When (cyclopentadienyl)tris(dimethylamido)hafnium adsorbed on a full inhibitor layer of pivalic acid (bound by tBuCOOH + OH* → C5H9O2* + H2O; 2.8 per nm²) on a-SiO2 with an OH site density of 4.1 sites/nm² (1.45 nm² cell) is calculated with r2SCAN+rVV10 (remark: one patch of a glass that a learned potential made; the slab has a lower form), the closest H···O contact, H of the molecule to O of the surface is 2.51 Å, the vertical distance of the precursor's Hf above the undisturbed layer's highest heavy atom is 0.6 Å and the total Bader charge of the adsorbed molecule is 0.02 e.